First-principles data

Ga<sub>5</sub>N<sub>4</sub>As (Imm2)
functional: r²SCAN+rVV10
formation energy per atom: -0.5 eV atom⁻¹

Dy<sub>2</sub>CuAu (Fm-3m), [110]–[001] shear strain: +1.5%
functional: DFT-PBEsol
theoretical band-gap energy: 0.0 eV

BaPtO₃ (Cmcm), keeping the SrPtO₃ lattice
functional: hybrid DFT (HSE06)
theoretical band-gap energy: 2.5 eV

Lu<sub>7</sub>InO<sub>12</sub> (Pm)
functional: DFT-PBEsol
wavenumber of the lowest-lying optical phonon at the Brillouin zone centre (negative if imaginary): -39.96 cm-1
average electronic part of the relative permittivity: 5.140
static refractive index n(0) averaged over directions: 2.267